Calculated properties

## Ac$_2$AgO$_8$Pu in No. 2
r²SCAN results
VBM offset between the two spin channels: 0.01 eV
opposite-spin CBM relative to the overall CBM: 0.21 eV

## F$_6$PaPb in No. 225
r²SCAN results
VBM offset between the two spin channels: 3.95 eV
opposite-spin CBM relative to the overall CBM: 0.31 eV

## SrNiF5 in P212121
r2SCAN+U results
VBM offset between the two spin channels: 0.98 eV
opposite-spin CBM relative to the overall CBM: 1.53 eV

## Fr2NaAmI6 in Fm-3m
r2SCAN+rVV10 results
VBM offset between the two spin channels: 0.41 eV
opposite-spin CBM relative to the overall CBM: 2.84 eV

## ClIOU in No. 160
r2SCAN+rVV10 results
VBM offset between the two spin channels: 0.47 eV
opposite-spin CBM relative to the overall CBM: 0.86 eV

## Cl$_8$In$_2$PaPb in No. 10
r2SCAN+rVV10 results
VBM offset between the two spin channels: 1.07 eV
opposite-spin CBM relative to the overall CBM: 0.31 eV

## H$_3$NaNi$_2$O$_{10}$S$_2$ in No. 12
r2SCAN+U results
VBM offset between the two spin channels: 0.55 eV
opposite-spin CBM relative to the overall CBM: 1.56 eV

## CoK$_2$O$_8$Si$_3$ in No. 1
r2SCAN+U results
VBM offset between the two spin channels: 0.61 eV
opposite-spin CBM relative to the overall CBM: 0.11 eV

## MnO$_{15}$P$_5$ in No. 11
r2SCAN+U+rVV10 results
VBM offset between the two spin channels: 0.00 eV
opposite-spin CBM relative to the overall CBM: 0.41 eV

## LiMnO$_8$Pu$_2$ in No. 65
r2SCAN+U results
VBM offset between the two spin channels: 0.42 eV
opposite-spin CBM relative to the overall CBM: 1.38 eV

## O$_{13}$V$_7$ in No. 1
r2SCAN+U results
VBM offset between the two spin channels: 1.93 eV
opposite-spin CBM relative to the overall CBM: 0.89 eV

## Ti6O11 in P-1
r2SCAN+U results
VBM offset between the two spin channels: 0.20 eV
opposite-spin CBM relative to the overall CBM: 0.07 eV

## KO$_8$P$_2$Te in No. 147
r²SCAN results
VBM offset between the two spin channels: 1.43 eV
opposite-spin CBM relative to the overall CBM: 4.08 eV

## Ag$_5$F$_8$Pd in No. 82
r²SCAN results
VBM offset between the two spin channels: 0.17 eV
opposite-spin CBM relative to the overall CBM: 1.03 eV

## F$_7$Fr$_3$W in No. 127
r2SCAN+U results
VBM offset between the two spin channels: 1.49 eV
opposite-spin CBM relative to the overall CBM: 0.96 eV

## C$_{24}$H$_{24}$MnN$_6$O$_8$S$_2$ in No. 2
r2SCAN+rVV10 results
VBM offset between the two spin channels: 0.60 eV
opposite-spin CBM relative to the overall CBM: 0.03 eV

## O$_6$ReSr$_2$Zn in No. 14
r²SCAN results
VBM offset between the two spin channels: 2.19 eV
opposite-spin CBM relative to the overall CBM: 0.34 eV

## Co$_3$(C$_4$O$_4$)$_2$(OH)$_2$ in No. 12
r²SCAN results
VBM offset between the two spin channels: 0.31 eV
opposite-spin CBM relative to the overall CBM: 1.13 eV

## CaMo$_2$O$_4$ in No. 8
r2SCAN+U results
VBM offset between the two spin channels: 0.19 eV
opposite-spin CBM relative to the overall CBM: 0.33 eV

## B$_5$CeO$_{10}$Zn in No. 14
r2SCAN+U results
VBM offset between the two spin channels: 2.58 eV
opposite-spin CBM relative to the overall CBM: 0.85 eV

## AcAlPuO6 in P312
r2SCAN+U results
VBM offset between the two spin channels: 0.54 eV
opposite-spin CBM relative to the overall CBM: 0.74 eV

## Al2AmBr8 in P2/c
r2SCAN+rVV10 results
VBM offset between the two spin channels: 3.07 eV
opposite-spin CBM relative to the overall CBM: 0.25 eV

## C$_{14}$H$_{14}$CuN$_8$O$_{12}$ in No. 2
r2SCAN+rVV10 results
VBM offset between the two spin channels: 0.14 eV
opposite-spin CBM relative to the overall CBM: 0.42 eV

## C22H24CuN4O4 in P-1
r2SCAN+rVV10 results
VBM offset between the two spin channels: 0.48 eV
opposite-spin CBM relative to the overall CBM: 1.41 eV

## Co$_3$FeLa$_4$O$_{12}$ in No. 2
r2SCAN+U results
VBM offset between the two spin channels: 0.25 eV
opposite-spin CBM relative to the overall CBM: 0.88 eV

## NaAg2CeCl6 in P21/c
r2SCAN+U results
VBM offset between the two spin channels: 0.88 eV
opposite-spin CBM relative to the overall CBM: 0.50 eV

## C$_{18}$H$_{18}$CuN$_8$O$_{16}$ in No. 2
r2SCAN+rVV10 results
VBM offset between the two spin channels: 0.21 eV
opposite-spin CBM relative to the overall CBM: 0.30 eV

## GdInO3 in P63cm
r²SCAN results
VBM offset between the two spin channels: 0.04 eV
opposite-spin CBM relative to the overall CBM: 0.03 eV

## Ce$_2$Hf$_2$O$_5$S$_2$ in No. 139
r²SCAN results
VBM offset between the two spin channels: 2.04 eV
opposite-spin CBM relative to the overall CBM: 0.17 eV

## Cu$_2$S$_7$U$_3$ in No. 173
r²SCAN results
VBM offset between the two spin channels: 0.21 eV
opposite-spin CBM relative to the overall CBM: 0.68 eV

## B$_8$EuH$_4$O$_{15}$ in No. 4
r²SCAN results
VBM offset between the two spin channels: 5.11 eV
opposite-spin CBM relative to the overall CBM: 0.08 eV

## BaEuNaO$_9$Si$_3$ in No. 19
r²SCAN results
VBM offset between the two spin channels: 0.58 eV
opposite-spin CBM relative to the overall CBM: 3.78 eV